| formula | case | theory | remark | specific surface energy (mean of both faces, relative to the equally strained crystal) [J/m^2] | energy difference ΔE relative to the undeformed monoclinic (P21/c) bulk crystal [meV per cation] | absolute value of the vacuum-level discontinuity across the film [eV] |
|---|---|---|---|---|---|---|
| unsupported (111) nanosheet comprising 5 cationic layers of c-HfO2 (Fm-3m) | at -1.5% biaxial strain, bare, held to its symmetry | r2SCAN on r2SCAN+rVV10 geometries | not checked against measurements; keeps its phase only while its symmetry is held | 0.93 | 501.8 | 0.00 |